First-principles data

1. bare (110)-oriented tungsten surface, surface W atom (bonded to 10 W, and to N of the adsorbate; 0.1 Å above the adsorbate-free surface's top heavy atom; one of 4 alike) beside the adsorbed product of the step Ti(NMe2)3* → Ti(NMe2)2* + NMe2* (earlier: Ti(NMe2)4 dissociates at its bond to NMe2), coverage 0.88 per nm²: r²SCAN on r²SCAN+rVV10 geometries (remark: the product may have lower forms) ground-state q_Bader(W) 0.26 e, QTAIM charge of W in the presence of the core hole, including the hole's charge -0.31 e, range of initial-state W 4f7/2 core-level shifts among like atoms (max − min) 0.11 eV
2. Si0.5Ge0.5(100)-(2×1):H with one H per dimer atom, W atom (in F5W; bonded to 5 F, and to Si of the surface) of the adsorbed product of the step Si-H* + WF6 → Si-WF5* + HF, coverage 0.82 per nm²: r²SCAN on r²SCAN+rVV10 geometries (remark: one random arrangement of the alloy; the product may have lower forms) ground-state q_Bader(W) 2.65 e
3. bare InAs(110), W atom (in F5W; bonded to 5 F, and to As of the surface) of the adsorbed product of the step WF6 → WF5* + F*, coverage 0.64 per nm²: r²SCAN on r²SCAN+rVV10 geometries (remark: the product may have lower forms; less sure, as electrons probably drifted into a level that the hole pulls down) QTAIM charge of W in the presence of the core hole, including the hole's charge 2.57 e, number of electrons gained by the adsorbate on core-hole formation from Bader analysis, which overestimates the charge transfer 1.06
4. bare (0001)-oriented β-Si3N4 surface, W atom (bonded to 4 N, and to 3 N of the surface) of intact adsorbed W(NtBu)2(NMe2)2, coverage 0.67 per nm²: r²SCAN on r²SCAN+rVV10 geometries (remark: the surface is metastable, as it has a lower form; partly dissociated, with a bond stretched by over 18%) ground-state q_Bader(W) 2.47 e
5. W interstitial in hydrogenated amorphous silicon carbonitride (a-SiCN:H, 39 at.% H), charge +2, mean over cells' lowest sites: r2SCAN meta-GGA (remark: the glass is a bond-switching model) Bader effective charge of W, positive for electron loss 1.46 e, total spin magnetic moment 0.5 μ_B
6. 2H-WSe2 (space group P6_3/mmc), Se vacancy neighboring W-site Ta, 2H polytype, at the measured lattice, charge -1, atom: W with 5 Se at 2.50 to 2.54 Å and 1 Ta at 3.09 Å, 2.5 Å from the defect: r2SCAN meta-GGA W Bader charge q (ground state) 0.83 e, Bader charge difference Δq of W (defective minus pristine crystal) -0.25 e